First-principles data

the reaction MoCl2* → MoCl* + Cl* on Mo(110) precovered with 5.3 C per nm², 1.12 nm² cell | harmonic transition-state theory on r²SCAN+rVV10//rev-vdW-DF2 (remark: the same calculation in rev-vdW-DF2 missed its lab check on clean surfaces' barriers; the surface itself rearranges; the layer has a lower arrangement that the search missed; the layer rearranges into a higher form than its reference, and a lower one may exist) | decadic logarithm of the forward rate coefficient in s⁻¹ at 200 °C 12.0 | decadic logarithm of the forward rate coefficient in s⁻¹ at 300 °C 12.0 | decadic logarithm of the forward rate coefficient in s⁻¹ at 400 °C 12.1
CH3C(O)CHC(CH2)O(ads) → CH2C(O)CHC(CH2)O(ads) + H(ads) on the Ru(10-11) surface | harmonic transition-state theory on optB88-vdW//rev-vdW-DF2 (remark: the same calculation in rev-vdW-DF2 missed its lab check on barriers) | decadic logarithm of the forward rate coefficient in s⁻¹ at 200 °C 10.1 | decadic logarithm of the forward rate coefficient in s⁻¹ at 300 °C 10.6 | decadic logarithm of the forward rate coefficient in s⁻¹ at 400 °C 10.9 | lg(k_rev/s⁻¹) at 300 °C, site-normalised, unit coverages 6.4